{"formula": "CoCl on the Co/Si-terminated (100) surface of CoSi at an initial I coverage of 5.1 atoms nm⁻²", "case": "slab area 1.17 × 10⁻¹⁴ cm² per cell", "xc": "RPBE//rev-vdW-DF2", "remark": "the same calculation in rev-vdW-DF2 missed its lab check on clean surfaces; the search may have missed a lower arrangement of the layer", "energy of formation from Co(s), HCl(g) and H2(g) [eV]": 0.37, "change in adsorption energy relative to the clean surface (positive = weaker binding) [eV]": 0.95}
{"formula": "H2O impurity (one molecule, intact or as two OH) in amorphous 2:1:2 In-Ga-Zn oxide", "case": "mean over sites next to voids, EF = E_CBM, referenced to gas-phase water", "xc": "DD-PBE0", "remark": "a learned potential made the glass; not checked against measurements, and a related check on crystals missed; without dispersion", "E_form, q = 0, as two hydroxyl groups [eV]": -0.79}